First-principles data

W3V8Ti (space group P3m1)
functional: r²SCAN
magnetic moment: 0.00 μB per atom